Calculated properties

According to DFT-PBE, Cs2MoO4 in P6_3mc, no. 186 has a calculated least direct gap of 4.48 eV. At the DFT-r2SCAN level, KSb(PO4)2 in C2/m, no. 12 shows a shear modulus of 28 GPa and a Young's modulus of 70 GPa. At the PBEsol+DMFT at 600 K with U = 3.9 eV, paramagnetic level, Na2TcI6 in R-3, no. 148 (u: 3.9, double counting: following, kelvin: 600) shows a paramagnet's gap by DMFT of 1.3 eV, a paramagnet's largest lasting local moment along one axis by DMFT of 2.9 μB and a largest instantaneous local moment along one axis by DMFT of 3.16 μB. According to DFT-PBEsol, SrRh2Bi2 in P3_221, no. 154 has a density of 9.08 g/cm³ and a states at Fermi level of 0.225 per eV per atom. At the r²SCAN+U level, Rb3Mn2Sb2F13 in C2/m, no. 12 shows a calculated band gap of 4.01 eV. According to DFT-r2SCAN, Ca2EuN2 in P-3m1, no. 164 (remark: the magnetic order is undecided) has a largest atomic moment of 6.75 μB, a magnetisation of 0.91 T, a size of the spin polarisation at Fermi level of 100 % and a lead of parallel spins over the best other order of 3 meV per magnetic atom. According to DFT-PBEsol, NaRu4O8 in I4/m, no. 87 has a phonon-limited resistivity at 300 K along the best direction of 92.07 μΩ cm, a ratio of the highest to the lowest resistivity by direction of 5.14, a phonon-limited resistivity at 77 K by Ziman's formula of 26.30 μΩ cm, a rise of the phonon-limited resistivity with temperature at 300 K of 0.399 % per K, a Drude lifetime of the electrons at 300 K of 8.6 fs and a plasma energy in PBEsol of 1.69 eV. At the r²SCAN+rVV10 level, HgSc2Se4 in P-1, no. 2 shows a density of 5.71 g/cm³, an energy above competing phases of 45 meV/atom and a cohesive energy of 4.29 eV/atom.